* (0 0 1)-oriented CsRb<sub>2</sub>Hf<sub>3</sub>Ge<sub>3</sub>TaO<sub>16</sub> surface (space group Cmc2<sub>1</sub>): r2SCAN meta-GGA surface formation energy 0.67 J m⁻²